First-principles data

Task: estimate the RPBE result for the Ti-doped Σ9 (114)[1$\bar{1}$0] symmetric tilt grain boundary in fcc Rh (areal solute density 0.82 atoms/nm²) (remark: the same calculation in r2SCAN missed its lab check).
Answer: impurity segregation energy at its preferred segregation site, relative to its preferred site in bulk rhodium (negative if bound) -0.28 eV